Calculated properties

compound & symmetry & theory & remark & energy of mixing from TiTe2 and TiSe2 in the P-3m1 structure [meV/atom] \\
\hline
TiTeSe & Cm & HSE12+SOC & doubtful: it includes the strain energy of another functional's geometry & 8.358 \\